DFT results

crystal	space group	system	functional	remark	result
powellite (CaMoO₄)	-	N on the O site (NO)	r2SCAN with HSE06 band edges	further charges may be stable	transition level above valence band (+3/+1) 1.49 eV; transition level below conduction band (+3/+1) 3.40 eV; transition level above valence band (0/-1) 2.27 eV; transition level below conduction band (0/-1) 2.62 eV
Bi2 O6 Zn1 Zr1	No. 146	H interstitial defect (Hᵢ)	r2SCAN with HSE06 band edges	-	transition level above valence band (+1/-1) 3.03 eV; transition level below conduction band (+1/-1) 1.23 eV